[DFT-HSE06] CaGaPd2Sr in C2, superlattice with a 1 + 1 repeat: electronic density of states near the Fermi level (within about 0.4 eV) = 0.395 states/eV per atom
[DFT-PBEsol] Ca2GaPd2 in Fdd2: electronic density of states near the Fermi level (within about 0.4 eV) = 0.455 states/eV per atom
[OFR2] IrRu3 in P6_3/mmc: electronic density of states near the Fermi level (within about 0.4 eV) = 0.861 states/eV per atom
[BEEF-vdW] Al3SbTe2 in I4/mmm: electronic density of states near the Fermi level (within about 0.4 eV) = 0.310 states/eV per atom
[r2SCAN-L] AgAl2Au in Pm, superlattice with a 3 + 3 repeat: electronic density of states near the Fermi level (within about 0.4 eV) = 0.226 states/eV per atom
[rSCAN] TaTi in Pm-3m, superlattice with a 1 + 1 repeat: electronic density of states near the Fermi level (within about 0.4 eV) = 1.744 states/eV per atom
[DFT (LDA)] Ni6CuAu in P2/c, 2 + 2 superlattice: electronic density of states near the Fermi level (within about 0.4 eV) = 1.468 states/eV per atom, spin polarisation near the Fermi level = -51.17 %
[rMS-RPBEl] θ-tantalum(III) nitride in P-6m2: electronic density of states near the Fermi level (within about 0.4 eV) = 0.050 states/eV per atom
[MS-PBEl] AgAuMg2Y4 in P4/nmm, superlattice with a 2 + 2 repeat: electronic density of states near the Fermi level (within about 0.4 eV) = 0.863 states/eV per atom
[TASK] HfPd3 in Pm-3m: electronic density of states near the Fermi level (within about 0.4 eV) = 0.330 states/eV per atom
[DFT-r2SCAN] Ca2CuGe3Zn4 in P-4m2: electronic density of states near the Fermi level (within about 0.4 eV) = 0.245 states/eV per atom
[WC] iron pernitride (FeN2) in Pnnm: electronic density of states near the Fermi level (within about 0.4 eV) = 0.939 states/eV per atom
[HSEsol] CNbZr in P3m1, superlattice with a 3 + 3 repeat: electronic density of states near the Fermi level (within about 0.4 eV) = 0.499 states/eV per atom
[WC] L21 AlCo2Mn: electronic density of states near the Fermi level (within about 0.4 eV) = 0.705 states/eV per atom, spin polarisation near the Fermi level = 68.61 %, maximum site-projected spin moment = 2.524 μB, magneto-crystalline anisotropy energy per atom (positive values indicate an easy axis) = 0.000 meV/atom, magnetocrystalline anisotropy constant K (K > 0 for an easy axis) = 0.000 MJ/m³, local orbital moment on the most magnetic species = 0.025 μB
[DFT-HSE06] InSn in P4/mmm, superlattice with a 1 + 1 repeat: electronic density of states near the Fermi level (within about 0.4 eV) = 0.425 states/eV per atom
[DFT-r2SCAN] NNi8 in Fm-3m: electronic density of states near the Fermi level (within about 0.4 eV) = 1.179 states/eV per atom, spin polarisation near the Fermi level = -52.67 %, maximum site-projected spin moment = 0.795 μB
[DFT-HSE06] Ir2NiSi2 in P-3m1: electronic density of states near the Fermi level (within about 0.4 eV) = 0.379 states/eV per atom
[DFT (LDA)] As2Ni2Yb in I4/mmm: electronic density of states near the Fermi level (within about 0.4 eV) = 0.574 states/eV per atom
[DFT (LDA)] Cl6CuInKRb in R-3m, superlattice with a 2 + 2 repeat: electronic density of states near the Fermi level (within about 0.4 eV) = 0.248 states/eV per atom
[optB88-vdW] Sc4SbAsS2 in R-3m, 1 + 1 superlattice: electronic density of states near the Fermi level (within about 0.4 eV) = 0.455 states/eV per atom
[DFT (LDA)] BaScN3 in Pm-3m: electronic density of states near the Fermi level (within about 0.4 eV) = 1.082 states/eV per atom
[DFT-r2SCAN] AgAuCuIn in P2_1/m, superlattice with a 2 + 2 repeat: electronic density of states near the Fermi level (within about 0.4 eV) = 0.300 states/eV per atom
[DFT-PBEsol] W6SnPb in Pm-3, 1 + 1 superlattice: electronic density of states near the Fermi level (within about 0.4 eV) = 0.537 states/eV per atom, maximum phonon frequency at Γ (simulation cell) = 209.3 cm^-1
[DFT-r2SCAN] Au2LaSn2 in P4/nmm (remark: doubtful): electronic density of states near the Fermi level (within about 0.4 eV) = 0.358 states/eV per atom